Computed values

[HSE06] Bi2O2Se in I4/mmm, #139, P = 5 GPa: theoretical Eg^dir = 2.267 eV